Computed values

| compound | symmetry | system | theory | remark | substitution energy E_sub [eV] |
|---|---|---|---|---|---|
| NbAs | I41md | In substituting for Nb, 1 in 18 | HSE06 hybrid DFT | doubtful | 3.9 |
| intermetallic Rh3Ga4 | R-3m | substitutional Ir impurity at the Rh site (14-fold site), 1 out of 12 | OFR2 | doubtful: it includes the strain energy of another functional's geometry | 0.5 |
| CaS2O6 | - | substitutional Sc impurity at the Ca site in a sheet, 1 out of 4 | r2SCAN+D3(BJ) | - | 2.2 |
| KSnH | P-1 | In substituting for Sn, 1 in 12 | HSE06 hybrid DFT | doubtful: it includes the strain energy of another functional's geometry | 0.5 |
| intermetallic SrPt2CuGa | I-4m2 | substitutional Cd impurity at the Cu site, 1 out of 5 | rev-vdW-DF2 | doubtful: it includes the strain energy of another functional's geometry | -0.2 |
| RbZn2BO3Br2 | R32 | S substituting for Br, 1 in 8 | DFT-LDA | doubtful: it includes the strain energy of another functional's geometry | 3.0 |
| CoNi7Si2Ge2 | Pm | Al substituting for Ni (next to 1 Co, 1 Ge, 7 Ni and 4 Si), 1 in 14 | GGA-PBEsol | - | 0.8 |
| calcium copper aluminum germanide Ca2Cu4AlGe3 | C222 | substitutional Mn impurity at the Cu site (site 3 of 3), 1 out of 12 | PET-OMat-S (machine-learned potential) | - | 0.7 |
| Ba2Ag2SeTeF2 | P4mm | substitutional Br impurity at the Se site, 1 out of 4 | SevenNet-0 (machine-learned potential) | - | -0.8 |
| SnGeSe2 | - | As substituting for Se (next to 2 Ge and 1 Sn) in a sheet, 1 in 16 | PET-OMAD-S (machine-learned potential) | - | 0.9 |
| ordered CaIr2Ga1.5Al0.5 | P-4m2 | substitutional Zn impurity at the Ga site (4-fold site), 1 out of 12 | r2SCAN+SOC | doubtful: it includes the strain energy of another functional's geometry | 0.7 |
| IrNi3 | P4/mmm | In substituting for Ir, 1 in 8 | r2SCAN+rVV10 | - | -0.1 |
| yttrium nickel gold boride YNi3AuB | P-31m | substitutional C impurity at the B site, 1 out of 6 | GGA-PBEsol | - | 1.1 |
| Heusler VNi2Al | - | substitutional Co impurity at the Ni site, 1 out of 16 | r2SCAN meta-GGA | - | 0.0 |
| hafnium zirconium tin selenide HfZrSnSe6 | - | substitutional Ta impurity at the Zr site in a sheet, 1 out of 4 | PET-MAD-S 1.6 (machine-learned potential) | - | 1.7 |
| Zr3Pt2AuAl3 | P31m | Ni substituting for Pt, 1 in 6 | DFT-LDA | doubtful: it includes the strain energy of another functional's geometry | 1.3 |
| wolframite-type ScTaO4 | - | substitutional Gd impurity at the Sc site, 1 out of 4 | PET-OMat-S (machine-learned potential) | - | 0.2 |
| potassium zinc fluoride K3ZnF6 | I4/m | substitutional Ba impurity at the K site (8-fold site), 1 out of 9 | GGA-PBEsol | - | -5.6 |
| Ge2N2O | Cm | substitutional Ir impurity at the Ge site, 1 out of 12 | HSE06 hybrid DFT | - | 5.0 |
| AuSbS2 | P-1 | substitutional Cd impurity at the Sb site, 1 out of 8 | r2SCAN meta-GGA | doubtful: it includes the strain energy of another functional's geometry | 0.4 |
| Ga8Te3Se3S2 | Cm | Cd substituting for Ga (site 4 of 8), 1 in 16 | r2SCAN+SOC | doubtful: it includes the strain energy of another functional's geometry | 0.7 |
| ordered Sn0.125Si0.875C | C2 | substitutional Ge impurity at the C site (site 1 of 4), 1 out of 24 | PET-MAD-S 1.6 (machine-learned potential) | doubtful: the cell isn't fully relaxed | 3.7 |
| Ba2LaRuO6 | P-1 | Br substituting for O (site 3 of 3), 1 in 18 | MACE-MPA-0 (machine-learned potential) | not the ground state | 2.7 |
| tantalum germanide Ta2Ge | Pnma | substitutional Al impurity at the Ge site, 1 out of 8 | r2SCAN meta-GGA | - | 0.4 |